Computed values

We ran LAK on r²SCAN geometries on an O atom (bonded to 2 In and 1 Ga; 3.11 Å from the defect) at interstitial H (charge -1; as a hydroxyl; nearest metals Ga at 2.4 Å, In at 2.5 Å, Zn at 2.5 Å, In at 2.8 Å and In at 2.8 Å) in a-InGaZnO₄ model prepared by cooling at 270 K/ps (remark: such values missed their lab check; a learned potential made the glass; metals trap two of the electrons, and in HSE06 such forms are almost never as stable as charge +1; includes a lasting rearrangement of the glass) and found that its C_Q (e²qQ/h) of ¹⁷O is 5.50 MHz.